Formula & Symmetry & Method & Result \\
\hline
CaCo2Si2 & I4/mmm & PBE & theoretical density 4.73 g/cm³; formation energy ΔE$_{cp}$ relative to the most competing phases -40 meV atom⁻¹; E$_{coh}$ per atom 4.83 eV atom⁻¹; density of states at the Fermi level 0.40 per eV per atom \\
SiGe:B (6% Ge, N_B = 10^18.6 cm⁻³, T$_{growth}$ = 900 °C) & - & HSE (25% exact exchange in Si, 33% in Ge) defect energies in mass action & log10 of the hole concentration in cm⁻³ 18.60; dopant chemical potential relative to saturation -0.128 eV \\
AcGaGe & P$\bar{6}$m2 & r2SCAN & magnetic moment 0.0 Bohr magnetons per atom \\
CaLa$_{4}$N$_{4}$H(310) slab & I4/m & r2SCAN+rVV10 & work function Φ 2.3 eV \\